Computed values

r²SCAN + spin-orbit coupling predicts that C14H9Cu2N5S2 (space group P-1) has a magnitude of the valence-band spin splitting of 0.00 meV, a spin-splitting coefficient αVB of 0.00 eV Å, a CB spin splitting of 0.00 meV and a k-linear conduction-band spin-splitting coefficient of 0.00 eV Å. DFT-HSE06 gives Ba3 Hf2 In1 O9 (space group P-3m1) a highest O on-site moment magnitude within atom-centered spheres of 0.14 Bohr magnetons. DFT-r2SCAN predicts that Co3 Mg1 Sb3 V2 (space group Cc) has an average volume per atom of 16.4 Å^3/atom. DFT-r2SCAN predicts that F6 Hf1 Na1 Tl1 (space group P-31c) has an in-plane (ab) electron effective mass of 0.89 m_0 and a c-axis electron effective mass of 0.61 m_0.